α-Zr2O(PO4)2 in C2/m, (10-1) surface by DFT-r2SCAN -> ionization potential (IP) 7.12 eV
famatinite-type In0.25Ga0.75P(103) slab by DFT-r2SCAN -> surface energy 0.99 J m⁻²
SiPN3 in P21, neutral Si-site vacancy (VSi) by r2SCAN+rVV10 -> ΔM_tot per vacancy 0.00 μ_B
ordered Cd0.25Zn0.75Te in P-43m by r2SCAN+rVV10 -> bulk modulus B 49 GPa
hafnium dioxide in Pbcn by DD-RSH-CAM with spin-orbit coupling -> calculated DD-RSH-CAM minimum direct gap minus fundamental gap 0.02 eV
half-Heusler LiGaSn(210) slab by DFT-r2SCAN -> surface energy 0.83 J m⁻²
D022 vanadium trialuminide(112) slab by learned potential, on a structure that it relaxed and DFT didn't -> E_ads of CO (MLIP energy and geometry, no DFT relaxation) -1.66 eV
Th5OsPt4 in I4/m, compare: mixture by PBEsol against the same mixture relaxed again -> PBEsol decomposition energy ΔE_decomp (compound minus competing-phase mixture) 27 meV atom⁻¹